First-principles data

When NiAlMo₈W₂ (space group #2) is calculated with TM (remark: doubtful: it includes the strain energy of another functional's geometry), the enthalpy of mixing ΔH_mix from the C2/m end members WMo₄Al and WMo₄Ni is 6.215 meV/atom.